DFT results

formula	symmetry	case	theory	remark	result
Au2Al	I4/mcm, #140	-	MS-PBEl	doubtful	density of states N(E) averaged over approximately E_F ± 0.2 eV 0.209 states/eV per atom
TiS	P-6m2, #187	+0.75% shear, axes [1-100] and [0001]	DFT (r2SCAN)	-	density of states N(E) averaged over approximately E_F ± 0.2 eV 0.163 states/eV per atom; average Fermi velocity 2.415 10⁵ m/s; E_strained − E_unstrained 0.376 meV/atom; shear stress σ_s 1.081 GPa
Ti3Ge2Si4	C222	-	hybrid DFT (HSE06)	-	density of states N(E) averaged over approximately E_F ± 0.2 eV 0.329 states/eV per atom
Al4Pt2GaGe	P-6m2, #187	-	DFT (PBEsol)	-	density of states N(E) averaged over approximately E_F ± 0.2 eV 0.262 states/eV per atom
TaVCSi	P-3m1	-	optB88-vdW	-	density of states N(E) averaged over approximately E_F ± 0.2 eV 0.442 states/eV per atom
W3TaRh2	Fmm2, #42	-	hybrid DFT (HSE06)	-	density of states N(E) averaged over approximately E_F ± 0.2 eV 0.655 states/eV per atom
Nb5Pd	Cmmm	-2% biaxial strain in the (010) plane	hybrid DFT (HSE06)	-	density of states N(E) averaged over approximately E_F ± 0.2 eV 0.651 states/eV per atom; E_strained − E_unstrained 12.35 meV/atom; mean in-plane stress (negative in compression) -5.556 GPa
In3BN2As2	Cm, #8	-	DFT (r2SCAN)	-	density of states N(E) averaged over approximately E_F ± 0.2 eV 0.089 states/eV per atom